DFT results

monoclinic AgPt2Si [C2/m, No. 12], with the lattice vectors of RhPt2Si | GGA-PBEsol | density of states within about 0.2 eV of the Fermi level 0.274 states/eV per atom
tetragonal LiIn2SbTe2 [I-4m2, No. 119], under biaxial strain of +1.5% in the (110) plane, other dimensions fixed | HSE06 (remark: without LO-TO splitting) | highest zone-center phonon frequency 286 cm-1
hexagonal Pd2Si3 [P6_3/mmc, No. 194] | GGA-PBEsol | density 6.341 g/cm³ | mean distance to the nearest neighbour 2.459 Å | lattice constant a 3.854 Å | lattice constant c 12.09 Å | mean distance from the Pd site to its 8 nearest neighbours 2.515 Å
orthorhombic PtPd2 [Cmcm, No. 63] | r²SCAN | volume 15 Å³/atom
rhombohedral SrNiLiGa [R3m, No. 160] | HSE06 (remark: without LO-TO splitting) | highest zone-center phonon frequency 404 cm-1
orthorhombic In2Al3P5 [Imm2, No. 44] | GGA-PBEsol (remark: without LO-TO splitting) | highest zone-center phonon frequency 437 cm-1
orthorhombic Ru2NiAl3 [Cmmm, No. 65], with the lattice vectors of Ru2PtAl3 | r²SCAN | electron-phonon coupling constant λ 0.121 | electrons' mean free path at 300 K 28.55 nm
InAl3P2Sb2 [R3m] | GGA-PBEsol | theoretical smallest direct gap 0.445 eV
L12 CrPt3, biaxially strained by +1.5% in the (110) plane | HSE06 | net magnetic moment 0.7 μB/atom; vs experiment: unstrained CrPt3 (Cu3Au type, Pm-3m): saturation moment per atom = 0.545 μB (0 K, ordered state)
tetragonal Zn3In [I4/mmm, No. 139], with the lattice vectors of Pd3In | GGA-PBEsol | density of states within about 0.2 eV of the Fermi level 0.282 states/eV per atom
tetragonal SrAu4ZnIn [I-4m2, No. 119] | SevenNet-l3i5 (machine-learned potential) | elastic constant C44 9.88 GPa | Poisson's ratio (Hill average) 0.428 | longitudinal speed of sound in a polycrystal 2.822 km/s | transverse speed of sound in a polycrystal 1.003 km/s | elastic Debye temperature 122.9 K
orthorhombic MnIr2 [Cmmm, No. 65], uniaxially strained by +2.4% along [010] | SevenNet-l3i5 (machine-learned potential) (remark: without LO-TO splitting) | highest zone-center phonon frequency 266 cm-1
rhombohedral Hf2GaC [R3m, No. 160] | GGA-PBEsol | longitudinal speed of sound in a polycrystal 4.984 km/s | transverse speed of sound in a polycrystal 3.003 km/s | elastic Debye temperature 392.8 K
rhombohedral CsAlC2O6 [R-3, No. 148] | SevenNet-0 (machine-learned potential) | bulk modulus 46 GPa
cubic Mo6RuAl [Pm-3, No. 200] | r²SCAN | volume 15 Å³/atom
Ba3GeS5 [P-43m] | GGA-PBEsol | bulk modulus 43 GPa
trigonal In3GaB2As6 [P3m1, No. 156] | GGA-PBEsol | volume 22 Å³/atom
tetragonal Ba2PtSe [P4/mmm, No. 123] | GGA-PBEsol | elastic Debye temperature 180.3 K
tetragonal Ba2Au [I4/mmm, No. 139] | r²SCAN | volume 42 Å³/atom
RhZn [Pm-3m], on the lattice of RhAl | r²SCAN (remark: without LO-TO splitting) | highest zone-center phonon frequency 232 cm-1
tetragonal LaCuAl2Ga [I4mm, No. 107], under biaxial strain of +3% in the (001) plane, other dimensions fixed | r²SCAN (remark: without LO-TO splitting) | highest zone-center phonon frequency 265 cm-1
orthorhombic ScAlN2 [Pmn2_1, No. 31] | HSEsol | theoretical band gap 3.7 eV
rhombohedral CdHgZn3S5 [R3m, No. 160] | PET-OMAD-S (machine-learned potential) | shear modulus (Hill average) 24.52 GPa | Young's modulus (Hill average) 65.60 GPa | elastic constant C11 97.12 GPa | elastic constant C12 50.99 GPa | elastic constant C13 46.72 GPa | elastic constant C33 125.7 GPa
ZrTiVS6 [P3m1], on the lattice of ZrTiSnS6 | GGA-PBEsol | density of states within about 0.2 eV of the Fermi level 0.350 states/eV per atom | spin polarisation near the Fermi level 79.37 % | largest spin moment on one atom 1.468 μB